Computed values

r2SCAN gives MgPdPt4Sb (P4/mmm) a density of states within about 0.4 eV of the Fermi level of 0.380 states/eV per atom.

PBEsol+U gives Fe substituting for Si in orthorhombic Ba2SiO4 (Pnma) (1 in 4) a net spin moment of the cell of 4 μB and a largest spin moment on one atom of 3.345 μB.

SevenNet-0 (machine-learned potential) gives arsenic incorporated on the molybdenum sublattice in D019 Co3Mo (1 in 6) a substitution energy of 0.60 eV.

r2SCAN+SOC predicts that Al2Si2Yb(11-20) (P-3m1) (16.5 Å film) has a work function of 3.82 eV.

PBEsol predicts that scandium incorporated on the hafnium sublattice in Co4Ga3Hf (P4/mmm) (1 in 4) has a substitution energy of 0.00 eV.

r2SCAN+SOC predicts that HfTaSb2 (P21) has a volume of 20.9 Å³ per atom.

PBEsol predicts that InNp2Pt2(100) (P4/mbm) (3.8 Å film) has a density of states within about 0.2 eV of the Fermi level of 3.300 states/eV per atom, a spin polarisation near the Fermi level of 82.97 % and a largest spin moment on one atom of 3.943 μB.

TM predicts that TlSe-type In0.5Ga0.5Se(100) (4.1 Å film) has a theoretical band gap of 0.17 eV.

r2SCAN+D4 predicts that zinc incorporated on the silver sublattice in AgAl3As2Te2 (P-4m2) (1 in 4) (remark: doubtful: it includes the strain energy of another functional's geometry) has a substitution energy of 0.68 eV.

SCAN predicts that Hf2PtSe4Te2 (Cm) (remark: doubtful) has an electron effective mass of 1.24 electron masses.

r2SCAN gives Cd2PoS(110) (I-42d) (8.9 Å film) an electron affinity of 4.08 eV.

HSE06 predicts that germanium incorporated on the aluminum sublattice in AlN2Y (P-4m2) (1 in 8) (remark: doubtful: it includes the strain energy of another functional's geometry) has a substitution energy of 3.36 eV.